HSE06 (relaxed in HSE06) gives an interstitial N2 molecule in amorphous InGaZnO4 of low density (5.53 g/cm³) (at a site beside a void where it rests at charge 0 as an N2 molecule, with N bonded to no metal, and N bonded to no metal, Fermi level at the conduction band minimum, against N2 gas) (remark: a learned potential made the glass; not checked against measurements; without dispersion; one site in one model) a formation energy (charge 0) of 1.33 eV. optB88-vdW//rev-vdW-DF2 predicts that adsorbed CH2 on Ir(111) with preadsorbed I at 5.8 atoms/nm² (1.03 nm² cell) (remark: the same calculation in rev-vdW-DF2 missed its lab check on clean surfaces; an adsorbed state may be short-lived) has a formation energy (against CH4(g) and H2(g)) of 1.07 eV and a change in adsorption energy from the clean surface (positive if weaker) of 0.38 eV. HSE06 predicts that interstitial O in amorphous In-Ga oxide (In:Ga = 3:1) (at a site where it rests at charge 0 as a peroxide ion, with O bonded to Ga at 1.95 Å, In at 2.22 Å, and O bonded to Ga at 1.93 Å, In at 2.33 Å, Fermi level at the conduction band minimum, against ½O2) (remark: a learned potential made the glass; not checked against measurements, and a related check on crystals missed; one site in one model) has a formation energy (charge 0) of 1.09 eV and a formation energy (charge -2) of 0.16 eV. HSE06 gives oxygen interstitial (O_i) in a-In-Ga-Zn-O with In:Ga:Zn = 4:1:1 (mean over 3 sites with 3 In around the defect's anion, Fermi level at the conduction band minimum, against ½O2) (remark: a learned potential made the glass; not checked against measurements, and a related check on crystals missed) a formation energy (charge -2) of -0.80 eV. RPBE//rev-vdW-DF2 predicts that MoI adsorbed on the (110) facet of Mo5Si3 with Si as the terminating layer (remark: the same calculation in rev-vdW-DF2 missed its lab check) has a formation energy (against Mo(s), HI(g) and H2(g)) of -0.57 eV. HSE06 predicts that oxygen interstitial (O_i) in a-In-Ga-Zn-O with In:Ga:Zn = 10:1:1 (at a site where it rests at charge 0 as a peroxide ion, with O bonded to In at 2.09 Å, In at 2.24 Å, and O bonded to Zn at 2.06 Å, In at 2.14 Å, Fermi level at the conduction band minimum, against ½O2) (remark: a learned potential made the glass; not checked against measurements, and a related check on crystals missed; a single hole may be bound too weakly; one site in one model; a lower form of another sort isn't counted) has a formation energy (charge -1) of 0.57 eV. optB88-vdW//rev-vdW-DF2 gives CHCHCHC adsorbed on Cu(111) (remark: the same calculation in rev-vdW-DF2 missed its lab check) a formation energy (against CH4(g) and H2(g)) of 6.33 eV. HSE06 gives fluorine substituting for oxygen in amorphous indium gallium zinc oxide (In:Ga:Zn = 2:2:1) (at an O site originally bonded to Ga at 1.87 Å, Ga at 1.90 Å, In at 2.33 Å, Fermi level at the conduction band minimum, against ½F2 and ½O2) (remark: a learned potential made the glass; not checked against measurements; one site in one model) a formation energy (charge +1) of -0.84 eV and a formation energy (charge -1) of 1.25 eV. r²SCAN+rVV10//rev-vdW-DF2 predicts that Ti(C2H4)I3 adsorbed on the (110) facet of Al3Ti with Al as the terminating layer (remark: the same calculation in rev-vdW-DF2 missed its lab check; may include the slab's own magnetism; some starts fell apart, so it may be short-lived) has a formation energy (against Ti(s), CH4(g), HI(g) and H2(g)) of -4.02 eV. r²SCAN+rVV10//rev-vdW-DF2 predicts that Al(CH3)3Cl_ads on molybdenum (110) (remark: the same calculation in rev-vdW-DF2 missed its lab check; a pose with a barely broken bond is lower; some starts fell apart, so it may be short-lived) has a formation energy (against Al(s), CH4(g), HCl(g) and H2(g)) of -0.92 eV. RPBE//rev-vdW-DF2 predicts that incoming H atom adsorbed on Rh(211) with 20.6 Si per nm² already on the surface (1.07 nm² cell) (remark: the same calculation in rev-vdW-DF2 missed its lab check on clean surfaces; the surface itself rearranges; the layer rearranges into a lower form than its reference) has a formation energy (against H2(g)) of -0.26 eV and a change in adsorption energy from the clean surface (positive if weaker) of 0.17 eV. HSE06 predicts that interstitial H in amorphous In-Zn oxide (In:Zn = 1:1) (mean over 3 sites with 1 In + 2 Zn around the site, Fermi level at the conduction band minimum, against ½H2) (remark: a learned potential made the glass; not checked against measurements; some of its traps are shallow in r2SCAN, and may ionise in a larger cell) has a formation energy (charge -1, counting only the hydride at -1) of 1.13 eV.